Formula	Space group	Theory	Remark	Formation energy referenced to the P-6m2 phases of Ba5Zn6 and Ba5Cd6 [meV per atom]
Cd5ZnBa5	#38	HSEsol+SOC	doubtful: it includes the strain energy of another functional's geometry	2.836